Computed values

* β-Si₃N₄(0001) with surface densities of 6.0 nm⁻² for NH₂ and 6.0 nm⁻² for NH, band of the scissor of NH2 bonded to Si (6 modes per cell) at the reacting site after the step N-H* + MoF6 → N-MoF5* + HF, cell covering 1.5 square nanometres: PBEsol (remark: such values missed their lab check in r2SCAN+rVV10; the product may have lower forms) ω_harm (intensity-weighted mean) 1463 1/cm
* α-cristobalite SiO₂(101) surface with 4.9 single silanol groups per nm², band of the symmetric Si-Cl stretch of Cl bonded to Si (mixed with the motion of the slab's own bonds; skeletal bend at Si bonded to three Cl and O; one mode per cell) at the reacting site after the step O-H* + Si(nPr)Cl3 → O-SiCl3* + C3H8, cell covering 1.6 square nanometres: rev-vdW-DF2 (remark: such values missed their lab check in r2SCAN+rVV10; the product may have lower forms; less sure, as it couples to atoms that were held) wave number (harmonic) 436 1/cm
* hydroxylated alpha-Al₂O₃ (0001) carrying 15.3 × 10¹⁴ bridging OH/cm², band of the skeletal bend at Al bonded to six O (mixed with the antisymmetric Al-O stretch of O bonded to two Al and Hf; skeletal bend at Hf bonded to six O; one mode per cell) at the reacting site after the step O-H* + Hf(OMe)4 → O-Hf(OMe)3* + MeOH, cell covering 1.4 square nanometres: PBEsol (remark: such values missed their lab check in r2SCAN+rVV10; the product may have lower forms; less sure, as it couples to atoms that were held) wave number (harmonic) 618 1/cm
* gaseous ReO2Br⁺, doublet, cation of: bromodioxorhenium: ωB97X-D3(BJ) vibrational wavenumber in the harmonic approximation (mode 1 out of 6, lowest first) 140 1/cm, vibrational wavenumber in the harmonic approximation (mode 2 out of 6, lowest first) 172 1/cm, vibrational wavenumber in the harmonic approximation (mode 3 out of 6, lowest first) 310 1/cm, vibrational wavenumber in the harmonic approximation (mode 4 out of 6, lowest first) 392 1/cm, vibrational wavenumber in the harmonic approximation (mode 5 out of 6, lowest first) 1088 1/cm, vibrational wavenumber in the harmonic approximation (mode 6 out of 6, lowest first) 1144 1/cm
* clean Si(001)-(2×1) surface, band of the Si-H stretch of SiH bonded to two Cl and Si (one mode per cell) at the reacting site after the step SiH2Cl2(g) → SiHCl2* + H* (at the two atoms of one dimer (bare Si and bare Si)), cell covering 2.4 square nanometres: r²SCAN+rVV10 (remark: the product may have lower forms) wave number (harmonic) 2206 1/cm, anharmonic frequency (Morse estimate) 2125 1/cm, harmonic band position after H → D exchange 1587 1/cm
* monoclinic hafnia in P2₁/c, complex of hafnium-site tin and a hydrogen interstitial defect, charge -1, C1 symmetry, local vibrational mode: the 3rd highest of 3: r²SCAN wave number within the harmonic approximation 972 1/cm
* 4H-silicon carbide, complex of carbon on the silicon site and carbon-site fluorine, 4H polytype, charge +3, Cs symmetry, local vibrational mode: the 2nd highest of 2: RPBE at r²SCAN's lattice (remark: may lie within the host's longitudinal optical band) wave number within the harmonic approximation 1019 1/cm